compound  space group  theory  result
Hf3TaGa2  Fmm2  r²SCAN  interband ε2 (0.5 eV) 52; interband ε2 (0.75 eV) 35; interband ε2 (1 eV) 27; interband ε2 (1.25 eV) 23; interband ε2 (1.5 eV) 18; interband ε2 (2 eV) 16
Cs3AgSn2Cl9  P-3m1  r2SCAN+rVV10  interband ε2 (3 eV) 1.4; interband ε2 (5 eV) 2.1
YZr3Zn4  R-3m  r²SCAN  interband ε2 (3 eV) 14; interband ε2 (5 eV) 6.5
Ca3Pd9B2Bi  P-3m1  r²SCAN  interband ε2 (3 eV) 7.9; interband ε2 (5 eV) 4.9
MgAg5  P-62m  r²SCAN  interband ε2 (0.5 eV) 35; interband ε2 (0.75 eV) 15; interband ε2 (1 eV) 15; interband ε2 (1.25 eV) 22; interband ε2 (1.5 eV) 13; interband ε2 (2 eV) 3.9
Ba2Sr3InGa5  P-6m2  r²SCAN  interband ε2 (0.5 eV) 47; interband ε2 (0.75 eV) 39; interband ε2 (1 eV) 33; interband ε2 (1.25 eV) 26; interband ε2 (1.5 eV) 20; interband ε2 (2 eV) 16
ScNi2Al  P63/mmc  r²SCAN  interband ε2 (3 eV) 10; interband ε2 (5 eV) 11
PtZn4  I4/m  r²SCAN  interband ε2 (0.5 eV) 52; interband ε2 (0.75 eV) 52; interband ε2 (1 eV) 40; interband ε2 (1.25 eV) 35; interband ε2 (1.5 eV) 33; interband ε2 (2 eV) 18
Y2PtSe  R-3m  r²SCAN  interband ε2 (0.5 eV) 48; interband ε2 (0.75 eV) 25; interband ε2 (1 eV) 13; interband ε2 (1.25 eV) 10; interband ε2 (1.5 eV) 11; interband ε2 (2 eV) 5.5
RbAu5  P6/mmm  r²SCAN  interband ε2 (3 eV) 8.9; interband ε2 (5 eV) 4.4
Ti2NiPtCu2Al2  P-4m2  r²SCAN  interband ε2 (3 eV) 12; interband ε2 (5 eV) 11
SrRh2Ga  R-3m  r²SCAN  interband ε2 (3 eV) 7.6; interband ε2 (5 eV) 5.5
FeRh5Al4  P4/mmm  r²SCAN  interband ε2 (3 eV) 16; interband ε2 (5 eV) 5.3
Ba4Bi5As2  P2/m  r2SCAN+rVV10  interband ε2 (3 eV) 7.3; interband ε2 (5 eV) 6.5
Ti2FeGa2  I41/amd  r²SCAN  interband ε2 (0.5 eV) 26; interband ε2 (0.75 eV) 35; interband ε2 (1 eV) 39; interband ε2 (1.25 eV) 41; interband ε2 (1.5 eV) 33; interband ε2 (2 eV) 29
LuNiBC  P4/nmm  r²SCAN  interband ε2 (3 eV) 11; interband ε2 (5 eV) 5.6
Ca2ScAg3  P4/mmm  r²SCAN  interband ε2 (3 eV) 4.4; interband ε2 (5 eV) 4.0
V2MoAl  P4/mmm  r²SCAN  interband ε2 (3 eV) 24; interband ε2 (5 eV) 9.5
CoNi2Cu  Pmmm  r²SCAN  interband ε2 (0.5 eV) 53; interband ε2 (0.75 eV) 49; interband ε2 (1 eV) 42; interband ε2 (1.25 eV) 38; interband ε2 (1.5 eV) 31; interband ε2 (2 eV) 19
Gd6FeBi2  P-62m  r2SCAN+rVV10  interband ε2 (0.5 eV) 22; interband ε2 (0.75 eV) 21; interband ε2 (1 eV) 25; interband ε2 (1.25 eV) 21; interband ε2 (1.5 eV) 18; interband ε2 (2 eV) 13
Ta2AlB  P63/mmc  r²SCAN  interband ε2 (3 eV) 13; interband ε2 (5 eV) 11
YbAg2Se2  P-3m1  r²SCAN  interband ε2 (3 eV) 3.6; interband ε2 (5 eV) 8.7
Chevrel-phase HgMo6S8  -  r²SCAN  interband ε2 (0.5 eV) 25; interband ε2 (0.75 eV) 6.8; interband ε2 (1 eV) 5.3; interband ε2 (1.25 eV) 9.4; interband ε2 (1.5 eV) 9.7; interband ε2 (2 eV) 17
Co2Ni  Immm  r²SCAN  interband ε2 (0.5 eV) 65; interband ε2 (0.75 eV) 46; interband ε2 (1 eV) 38; interband ε2 (1.25 eV) 30; interband ε2 (1.5 eV) 25; interband ε2 (2 eV) 18